Simulation summary

Calculations on an isolated Sn adatom at the A-type step (square microfacet) of Ir(111) with transition-state theory on r2SCAN+rVV10 (remark: this method missed its lab check on barriers) yield an intralayer hop rate per path on the terrace, 25 °C of 2.6e+09 s⁻¹, an intralayer hop rate per path on the terrace, 100 °C of 9.3e+09 s⁻¹ and an intralayer hop rate per path on the terrace, 250 °C of 4e+10 s⁻¹.
Calculations on a single Cr adatom at a B step (with a triangular microfacet) of Pd(111) with transition-state theory on r2SCAN+rVV10 with PBEsol's prefactor (remark: this method missed its lab check on barriers; the adatom is metastable, as it's lower once it enters or rearranges the surface; the slab's magnetism may be an artefact; only a scale, as the barrier is under 3 kT) yield an intralayer hop rate per path on the terrace, 25 °C of 2.2e+11 s⁻¹, an intralayer hop rate per path on the terrace, 100 °C of 3.5e+11 s⁻¹, an intralayer hop rate per path on the terrace, 250 °C of 6e+11 s⁻¹ and an intralayer hop rate per path on the terrace, 400 °C of 8e+11 s⁻¹.
Calculations on a single Ni adatom at a B step (with a triangular microfacet) of Mg(0001) with transition-state theory on PBEsol with r2SCAN+rVV10's prefactor (remark: the same calculation in r2SCAN+rVV10 missed its lab check on barriers; the adatom is metastable, as it's lower once it enters or rearranges the surface) yield an intralayer hop rate per path on the terrace, 25 °C of 2e+10 s⁻¹ and an intralayer hop rate per path on the terrace, 100 °C of 5.4e+10 s⁻¹.
With transition-state theory on RPBE, we obtain for an isolated Zr adatom at the A-type step (square microfacet) of Co(0001) (remark: the same calculation in r2SCAN+rVV10 missed its lab check on barriers; only a scale, as the barrier is under 3 kT) an intralayer hop rate per path on the terrace, 400 °C of 1.2e+11 s⁻¹.